DFT results

| compound | system | theory | C-H bond length of the adsorbed species [angstrom] |
|---|---|---|---|
| CH4 on CH/Ru(0001) at a precoverage of 13.8 CH/nm² | 1.02 nm² surface supercell | rev-vdW-DF2 | 1.10 |